With r2SCAN, we obtain for Au4AgLa2Si3 in P-4m2, no. 115 a wavelength (dip in reflectance) of 720 nm and a reflectance (dip in reflectance) of 47 %.
With r²SCAN shifted to the HSE06 gap, we obtain for BaHg(SeO3)2 in R-3 a refractive index at 589 nm (across c) of 1.99 and a refractive index at 589 nm (along c) of 1.84.
With r²SCAN+rVV10, we obtain for Au2KCsSe2 in Amm2, no. 38 an electron density of states mass of 0.75 m_e, an effective density of conduction states at 300 K of 1.6e+19 per cm³, a distance to the next conduction band of 0.21 eV, a hole mass of 0.94 m_e, a hole density of states mass of 1.0 m_e and an effective density of valence states at 300 K of 2.6e+19 per cm³.
With r2SCAN, we obtain for Ag3In in C2/m a unscreened plasma energy of free electrons of 8.24 eV, a least unscreened plasma energy over polarisations of 7.94 eV, a lowest plasmon of 8.22 eV, a plasmonic quality −ε1/ε2 at 633 nm of 1.2, a sunlight absorbed by an opaque piece of 19 % and a daylight through a 10 nm film of 27 %.
Calculations on MoAgNaCl6 in P-31c, no. 163 with r²SCAN+U shifted to the HSE06 gap yield a computed onset above band gap of 0.20 eV, an onset of direct absorption at 10 per μm of 3.04 eV, a direct absorption at 589 nm of 2.5 per μm and an efficiency of an ideal solar cell 0.5 μm thick by direct absorption of 23.7 %.
With r²SCAN+rVV10, we obtain for SnUK2Te4 in P2/m, no. 10 a volume of 36.2 Å³/atom.
With r2SCAN, we obtain for PtNbTa6 in Amm2, no. 38 an elastic constant (C44) of 51.8 GPa, an elastic constant (C55) of 54.6 GPa and an elastic constant (C66) of 61.4 GPa.
Calculations on Nb4HfSb4 in I4/m, no. 87 with r2SCAN yield an electrons per atom (filled shells, Hf 5d) of 3.0, a band centre from the Fermi level (filled shells, Hf 5d) of -1.67 eV, an electrons per atom (filled shells, Nb 4d) of 4.4, a band centre from the Fermi level (filled shells, Nb 4d) of -1.89 eV, an electrons per atom (filled shells, Sb 5s) of 1.5 and a band centre from the Fermi level (filled shells, Sb 5s) of -9.52 eV.
With r2SCAN, we obtain for GaZn2CoLa in P4/mmm, no. 123 an electrons per atom (filled shells, La 5d) of 2.7, a band centre from the Fermi level (filled shells, La 5d) of -2.21 eV, an electrons per atom (filled shells, La 4f) of 0.2, a band centre from the Fermi level (filled shells, La 4f) of -1.73 eV, an electrons per atom (filled shells, Co 3d) of 8.1 and a band centre from the Fermi level (filled shells, Co 3d) of -1.88 eV.
Calculations on Pt3Ir in R-3m, no. 166 with r2SCAN yield a plasma frequency of 7.35 eV, a rms Fermi velocity of 4.49 ×10⁵ m/s, a resistivity times mean free path of 4.66 ×10⁻¹⁶ Ω m², a lowest plasma frequency of 6.70 eV, a highest plasma frequency of 7.65 eV and a resistivity times mean free path along best axis of 4.43 ×10⁻¹⁶ Ω m².
With r2SCAN, we obtain for Zn4TeSe2S in I-42m, no. 121 a nearest neighbours (Zn–S) of 2.35 Å, a nearest neighbours (Zn–Se) of 2.47 Å and a nearest neighbours (Zn–Te) of 2.61 Å.
With r2SCAN, we obtain for Zn4Rh3Mn in P4/mmm, no. 123 an interband ε2 (0.5 eV) of 48, an interband ε2 (0.75 eV) of 33, an interband ε2 (1 eV) of 28, an interband ε2 (1.25 eV) of 25, an interband ε2 (1.5 eV) of 22 and an interband ε2 (2 eV) of 19.
With r²SCAN+SOC, we obtain for AgLaTeSe in P2_1/c, no. 14 a r2SCAN gap with the coupling of 0.76 eV.
With r2SCAN, we obtain for SnRhNiLaSb in P4/nmm, no. 129 a nearest neighbours (Ni–Sb) of 2.54 Å, a nearest neighbours (Ni–Sn) of 2.55 Å, a nearest neighbours (Rh–Sn) of 2.66 Å and a nearest neighbours (La–Rh) of 3.39 Å.
With r2SCAN, we obtain for Co2Zr3Sc in Pmc2_1, no. 26 an electrons per atom (filled shells, Sc 3d) of 1.8, a band centre from the Fermi level (filled shells, Sc 3d) of -1.55 eV, an electrons per atom (filled shells, Zr 4d) of 3.2, a band centre from the Fermi level (filled shells, Zr 4d) of -1.80 eV, an electrons per atom (filled shells, Co 3d) of 7.9 and a band centre from the Fermi level (filled shells, Co 3d) of -2.10 eV.
Calculations on Pt4Sr2Ge3Sb in P-4m2, no. 115 with r2SCAN yield a colour CIELAB (L*) of 79, a colour CIELAB (a*) of 0.00, a colour CIELAB (b*) of 6 and a colour CIELAB (C*) of 6.
Calculations on Cr6UP4 in Pmmn, no. 59 with r2SCAN yield a states at the Fermi level per eV per atom of its element (U 6d) of 0.26, a states at the Fermi level per eV per atom of its element (U 5f) of 1.28, a states at the Fermi level per eV per atom of its element (Cr 3d) of 0.52 and a states at the Fermi level per eV per atom of its element (P 3p) of 0.081.
Calculations on LiPbYF6 in P-31c with r2SCAN yield an electron mass (in the ab plane) of 1.1 m_e and an electron mass (along c) of 1.1 m_e.
With r²SCAN+rVV10, we obtain for In4CsBr5 in I4/mmm, no. 139 a nearest neighbours (In–Br) of 3.07 Å and a nearest neighbours (Cs–Br) of 3.36 Å.
Calculations on Ga2AuAgSr in Imm2, no. 44 with r2SCAN yield an elastic constant (C44) of 15.1 GPa, an elastic constant (C55) of 26.5 GPa and an elastic constant (C66) of 13.8 GPa.
Calculations on BiRhLa in Pnma, no. 62 with r2SCAN yield an absorption of a small sphere in water (400 to 700 nm) of 12 μm²/μm³ and an absorption of a small sphere in water (700 to 1350 nm) of 6.7 μm²/μm³.
Calculations on Nb5W in Cmmm with r2SCAN yield a field gradient Vzz (W) of -2.29 ×10²¹ V/m² and a field gradient's asymmetry (W) of 0.75.
Calculations on Au2Ca5 in C2/c, no. 15 with r2SCAN yield an absorption of a small sphere in water (400 to 700 nm) of 55 μm²/μm³ and an absorption of a small sphere in water (700 to 1350 nm) of 6.8 μm²/μm³.
With r2SCAN, we obtain for Zn2CuV in P4/mmm, no. 123 a bulk modulus of 125 GPa.
With r2SCAN, we obtain for ZnAg2Sr in Cmcm, no. 63 a volume of 23.7 Å³/atom.
Calculations on Pt4BiP in C2/m with r2SCAN yield a unscreened plasma energy of free electrons of 3.18 eV, a least unscreened plasma energy over polarisations of 2.75 eV, a lowest plasmon of 17.25 eV, a sunlight absorbed by an opaque piece of 42 %, a daylight through a 10 nm film of 20 % and a width of hyperbolic range of 0.00 eV.
With r2SCAN, we obtain for Y2InB2 in Cmmm a states at the Fermi level per eV per atom of its element (Y 4d) of 0.82, a states at the Fermi level per eV per atom of its element (In 5s) of 0.055, a states at the Fermi level per eV per atom of its element (In 5p) of 0.29 and a states at the Fermi level per eV per atom of its element (B 2p) of 0.23.
With r2SCAN, we obtain for SnCr4Nb in F-43m, no. 216 a mean Bader charge (Nb) of 0.70 e, a mean Bader charge (Cr) of -0.13 e and a mean Bader charge (Sn) of -0.19 e.
Calculations on NbMgSc2 in P4/mmm, no. 123 with r2SCAN yield a plasma frequency of 3.93 eV, a rms Fermi velocity of 3.48 ×10⁵ m/s, a resistivity times mean free path of 11.9 ×10⁻¹⁶ Ω m², a lowest plasma frequency of 3.29 eV, a highest plasma frequency of 4.21 eV and a resistivity times mean free path along best axis of 10.7 ×10⁻¹⁶ Ω m².
Calculations on FeTi4P6O24 in P-1, no. 2 with r²SCAN+U yield an elastic constant (C24) of -11.0 GPa, an elastic constant (C25) of -8.7 GPa, an elastic constant (C26) of -31.4 GPa, an elastic constant (C34) of -11.7 GPa, an elastic constant (C35) of -21.3 GPa and an elastic constant (C36) of -14.4 GPa.
With r²SCAN+rVV10, we obtain for C14H18N2O4S in P-1 an electrons per atom (filled shells, C 2p) of 2.8, a band centre from the valence band top (filled shells, C 2p) of -5.38 eV, an electrons per atom (filled shells, H 1s) of 0.7, a band centre from the valence band top (filled shells, H 1s) of -5.86 eV, an electrons per atom (filled shells, O 2p) of 4.7 and a band centre from the valence band top (filled shells, O 2p) of -3.66 eV.
Calculations on AuFr2Cl5 in I4mm, no. 107 with HSE06 yield a computed band gap of 1.74 eV.